Computed values

La3Ag2Au9 [Immm]
functional: r2SCAN
states at the Fermi level per eV per atom of its element (La 5d): 0.80
states at the Fermi level per eV per atom of its element (La 4f): 0.12
states at the Fermi level per eV per atom of its element (Ag 4d): 0.038
states at the Fermi level per eV per atom of its element (Au 5d): 0.062

HfZrTiPd4P4 [Pm]
functional: r2SCAN
states at the Fermi level per eV per atom of its element (Hf 5d): 0.12
states at the Fermi level per eV per atom of its element (Zr 4d): 0.19
states at the Fermi level per eV per atom of its element (Ti 3d): 0.36
states at the Fermi level per eV per atom of its element (Pd 4d): 0.067
states at the Fermi level per eV per atom of its element (P 3p): 0.066

Al3Cr4Nb2C3 [C2/c]
functional: r2SCAN
states at the Fermi level per eV per atom of its element (Nb 4d): 0.36
states at the Fermi level per eV per atom of its element (Cr 3d): 0.60
states at the Fermi level per eV per atom of its element (Al 3p): 0.059
states at the Fermi level per eV per atom of its element (C 2p): 0.036

RuNi3B2 [C2/m]
functional: r2SCAN
states at the Fermi level per eV per atom of its element (Ni 3d): 0.72
states at the Fermi level per eV per atom of its element (Ru 4d): 1.32
states at the Fermi level per eV per atom of its element (B 2p): 0.18

Ti6BN3 [P2_1/m]
functional: r2SCAN
states at the Fermi level per eV per atom of its element (Ti 3d): 0.72
states at the Fermi level per eV per atom of its element (B 2p): 0.21
states at the Fermi level per eV per atom of its element (N 2p): 0.075

HfZr5In6 [Immm]
functional: r2SCAN
states at the Fermi level per eV per atom of its element (Hf 5d): 0.90
states at the Fermi level per eV per atom of its element (Zr 4d): 0.93
states at the Fermi level per eV per atom of its element (In 5s): 0.024
states at the Fermi level per eV per atom of its element (In 5p): 0.18

AlCo2YC [Cmcm]
functional: r2SCAN
states at the Fermi level per eV per atom of its element (Y 4d): 0.39
states at the Fermi level per eV per atom of its element (Co 3d): 0.75
states at the Fermi level per eV per atom of its element (Al 3p): 0.22
states at the Fermi level per eV per atom of its element (C 2p): 0.25

Ga3CoSc4 [P4/mmm]
functional: r2SCAN
states at the Fermi level per eV per atom of its element (Sc 3d): 0.44
states at the Fermi level per eV per atom of its element (Co 3d): 0.11
states at the Fermi level per eV per atom of its element (Ga 4s): 0.028
states at the Fermi level per eV per atom of its element (Ga 4p): 0.15

Pt9Ni2Mg [P4/mmm]
functional: r2SCAN
states at the Fermi level per eV per atom of its element (Ni 3d): 1.69
states at the Fermi level per eV per atom of its element (Pt 5d): 0.91

D019 AlLa3
functional: r2SCAN
states at the Fermi level per eV per atom of its element (La 5d): 1.12
states at the Fermi level per eV per atom of its element (La 4f): 0.15
states at the Fermi level per eV per atom of its element (Al 3p): 0.32

chi-phase Re24Ti5
functional: r2SCAN
states at the Fermi level per eV per atom of its element (Ti 3d): 0.92
states at the Fermi level per eV per atom of its element (Re 5d): 0.78

Sn2IrNiSr [I-4m2]
functional: r2SCAN
states at the Fermi level per eV per atom of its element (Sr 4d): 0.36
states at the Fermi level per eV per atom of its element (Ni 3d): 0.72
states at the Fermi level per eV per atom of its element (Ir 5d): 0.68
states at the Fermi level per eV per atom of its element (Sn 5s): 0.041
states at the Fermi level per eV per atom of its element (Sn 5p): 0.33